Formula & System & Theory & Remark & Energy of the adsorbed products relative to the separated reactants [eV] & E(separated products) − E(separated reactants) [eV] \\
\hline
bare Cu(111) & reaction [C4H9S]* + Co(CO)3(NO) → [C4H9S]Co(CO)2(NO)* + CO at a full inhibitor layer of butanethiol (bound by BuSH → C4H9S* + ½ H2; 6.1 per nm²), less one molecule per cell,, 1.48 nm² cell & r2SCAN+rVV10 & not checked against measurements & 0.53 & 0.59 \\